The reaction F* + Hf(MeCp)2Me(OMe) → OMe* + Hf(MeCp)2MeF (Hf(MeCp)2Me(OMe) = methoxo(methyl)bis(methylcyclopentadienyl)hafnium) on amorphous SiO2 with 4.1 F per nm² (1.45 nm² cell, gas at 10 Pa) was studied in transition-state theory on HSE06-D3(BJ)//r2SCAN+rVV10 (remark: r2SCAN+rVV10 missed its lab check on sticking probabilities; a higher saddle may lie on the way; an unconfirmed saddle; from a constrained structure, not a true saddle; one patch of a glass that a learned potential made; the adsorbed molecule has a nearly broken bond; the slab has a lower form), where its decadic logarithm of the rate coefficient in s⁻¹ for reaction out of the adsorbed state at 250 °C equals 5.8.

The reaction [C4H9S]* + MoCl5 → Cl* + [C4H9S]MoCl4 at a full inhibitor layer of butanethiol (bound by BuSH + NH2* → C4H9S* + NH3; 3.4 per nm²), less one molecule per cell, on Si(100)-(2×1) surface with one NH₂ and one H per dimer and all NH₂ groups aligned on one side of the row (simulation cell cross-section 1.18 nm²) was studied in HSE06-D3(BJ)//r2SCAN+rVV10 (remark: not checked against measurements; an unconfirmed saddle), where its apparent barrier (transition state vs. separated reactants) equals -0.24 eV and its activation energy E_a referenced to the adsorbed state equals 1.02 eV.

The reaction Cu(hfac)2 → C10HCuF12O4* + H* (by C-H scission; Cu(hfac)2 = bis(hexafluoroacetylacetonato)copper) at a full inhibitor layer of (dimethylamino)trimethylsilane (bound by SiMe3(NMe2) → SiC5H14N* + ½ H2; 1.9 per nm²) on bare ruthenium(0001) (1.57 nm² surface unit cell, gas-phase pressure of 10 Pa) was studied in transition-state theory on optB88-vdW//r2SCAN+rVV10 (remark: not checked against measurements; an unconfirmed saddle; the inhibitors move aside, over an unknown barrier; with estimated vibrations), where its log10 of the rate constant of the reverse reaction in s⁻¹ at 250 °C equals 7.2 and its log10 of the reactive uptake coefficient at 250 °C equals -1.1.

Within rev-vdW-DF2//r2SCAN+rVV10, the reaction Ru(tmm)(CO)3 → Ru(tmm)(CO)2* + CO* (Ru(tmm)(CO)3 = tricarbonyl(trimethylenemethane)ruthenium) at a full inhibitor layer of pentanenitrile (bound by BuCN → C5H8N* + ½ H2; 2.8 per nm²) on pristine TiN(100) (simulation cell cross-section 1.78 nm²) (remark: not checked against measurements) is found to have a reaction energy from the separated reactants to the adsorbed products of -0.01 eV.

Within transition-state theory on HSE06-D3(BJ)//r2SCAN+rVV10, the reaction O-H* + MoO2Cl2 → O-MoO2Cl* + HCl at a full inhibitor layer of trimethoxy(phenyl)silane (bound by SiPh(OMe)3 + H* → SiC8H11O2* + CH4O; 1.8 per nm²) on a-Al₂O₃ (7.2 OH/nm²) (1.11 nm² surface unit cell, gas-phase pressure of 10 Pa) (remark: not checked against measurements; one patch of a glass that a learned potential made; the slab has a lower form; with estimated vibrations) is found to have a lg(r_net / s⁻¹) per site, competing pathways excluded, T = 250 °C of -1.4, a lg(r_net / s⁻¹) per site, competing pathways excluded, T = 400 °C of -1.4 and a lg(r_net / s⁻¹) per site, competing pathways excluded, T = 550 °C of -1.3.

Within transition-state theory on optB88-vdW//r2SCAN+rVV10, the reaction [C2H3O2]* + Ru(chd)(CO)3 → [C2H3O2]Ru(chd)(CO)2* + CO (Ru(chd)(CO)3 = tricarbonyl(1,3-cyclohexadiene)ruthenium) at a full inhibitor layer of acetic acid (bound by AcOH → C2H3O2* + ½ H2; 6.7 per nm²), less one molecule per cell, on bare copper(111) (1.48 nm² surface unit cell, gas-phase pressure of 10 Pa) (remark: not checked against measurements; an unconfirmed saddle; with estimated vibrations) is found to have an Arrhenius activation energy of the reaction from the adsorbed state at 250 °C of 1.95 eV, a decadic logarithm of the rate coefficient in s⁻¹ for reaction out of the adsorbed state at 250 °C of -6.3, a log10 of the rate constant of the reverse reaction in s⁻¹ at 250 °C of 9.4 and a log10 of the reactive uptake coefficient at 250 °C of -17.8.

Within transition-state theory on r2SCAN+rVV10, the reaction Mo(MeCp)(CO)(NO)* + H2 → MoH(CO)(NO)* + MeCpH on amorphous MoO3 with 4.1 OH per nm² (a model of molybdenum's native oxide), carrying the product of Mo(MeCp)(CO)2(NO) → Mo(MeCp)(CO)(NO)* + CO (1.46 nm² surface unit cell, gas-phase pressure of 10 Pa) (remark: not checked against measurements; a higher saddle may lie on the way; a lower path may exist; a spin crossing wasn't calculated; one patch of a glass that a learned potential made; the precursor's own reaction is doubtful) is found to have an Arrhenius activation energy of the reaction from the adsorbed state at 250 °C of 1.59 eV, a log10(A / s⁻¹) for the reaction from the adsorbed state at 250 °C of 11.5, a decadic logarithm of the rate coefficient in s⁻¹ for reaction out of the adsorbed state at 250 °C of -3.8, a log10 of the rate constant of the reverse reaction in s⁻¹ at 250 °C of 3.5 and a log10 of the reactive uptake coefficient at 250 °C of -16.9.

Within optB88-vdW//r2SCAN+rVV10, tricarbonyl(trimethylenemethane)ruthenium adsorbed on a full inhibitor layer of bis(dimethylamino)dimethylsilane (bound by SiMe2(NMe2)2 → SiC4H12N* + C2H6N*; 1.3 per nm²), less one molecule per cell, on bare TiSi₂ (C54) (001) (simulation cell cross-section 1.57 nm²) (remark: not checked against measurements; includes a rearrangement of the surface; the adsorbed molecule has taken so much charge that it has all but reacted; the slab has a lower form) is found to have an adsorption energy for molecular (undissociated) adsorption, negative if favourable of -2.88 eV.

Within transition-state theory on rev-vdW-DF2//r2SCAN+rVV10, MoCl5 adsorbed on a full inhibitor layer of aniline (bound by aniline → aniline*; 1.3 per nm²) on bare iridium(111) (simulation cell cross-section 1.59 nm²) (remark: not checked against measurements; with estimated vibrations) is found to have an Arrhenius activation energy of molecular desorption at 400 °C of 3.64 eV, a 250 °C rate constant for desorption as the intact molecule, as log10(k/s⁻¹) of -16.0, a 400 °C rate constant for desorption as the intact molecule, as log10(k/s⁻¹) of -8.2 and a 550 °C rate constant for desorption as the intact molecule, as log10(k/s⁻¹) of -3.2.

Within transition-state theory on optB88-vdW//r2SCAN+rVV10, the reaction MoCl5 → MoCl4* + Cl* at a full inhibitor layer of pyridine (bound by pyridine → C5H4N* + ½ H2; 4.2 per nm²) on bare platinum(111) (1.67 nm² surface unit cell, gas-phase pressure of 10 Pa) (remark: not checked against measurements; each molecule is taken to wait as the bound ion; the adsorbed precursor is ionized, so this holds only at about one per cell; with estimated vibrations) is found to have an Arrhenius activation energy of the reaction from the adsorbed state at 400 °C of 1.24 eV, a decadic logarithm of the rate coefficient in s⁻¹ for reaction out of the adsorbed state at 400 °C of 2.6 and a lg(r_f / s⁻¹) per site, reverse reaction excluded, T = 400 °C of 2.6.

The reaction HfCp2Me2 → Hf(C5H5)2Me* + Me* (HfCp2Me2 = bis(cyclopentadienyl)dimethylhafnium) at a full inhibitor layer of butanethiol (bound by BuSH → C4H9S* + ½ H2; 6.1 per nm²) on bare W(110) (1.48 nm² cell, gas at 10 Pa) was studied in transition-state theory on rev-vdW-DF2//r2SCAN+rVV10 (remark: not checked against measurements; a surface atom is drawn up, over an unknown barrier; from a constrained structure, not a true saddle; the final products' energy is unknown; with estimated vibrations), where its lg(r_net / s⁻¹) per site, competing pathways excluded, T = 150 °C equals -98.6, its lg(r_net / s⁻¹) per site, competing pathways excluded, T = 250 °C equals -80.5 and its lg(r_net / s⁻¹) per site, competing pathways excluded, T = 350 °C equals -68.2.

H2 adsorbed on AlN(0001), with NH2 on three in four of the top Al atoms and NH3 on the rest, carrying the product of RuCpEt(CO)2 → Ru(C5H5)Et(CO)* + CO (1.00 nm² surface unit cell, gas-phase pressure of 10 Pa) was studied in transition-state theory on ωB97M-V//r2SCAN+rVV10 (remark: not checked against measurements; the polar slab has an unscreened field; the precursor's own reaction is doubtful), where its base-10 logarithm of the equilibrium fractional coverage of the intact adsorbate at 250 °C, without reactions equals -7.0.